According to r²SCAN, an H atom (neighbours Ga at 1.57 Å (which has 3 O); nearest O at 2.73 and 2.77 Å) at an O vacancy holding one H (charge +1; as H on metal; the missing O was bonded to 1 In, 1 Ga and 2 Zn; nearest metals Ga at 1.9 Å, Zn at 2.4 Å, Zn at 2.5 Å, In at 2.8 Å and Ga at 3.3 Å) in melt-quenched amorphous InGaZnO4 (quench rate 270 K/ps) (remark: such values missed their lab check, which had only other elements; a learned potential made the glass) has a quadrupole coupling C_Q of ²H of 0.078 MHz and a field-gradient asymmetry η of 0.02.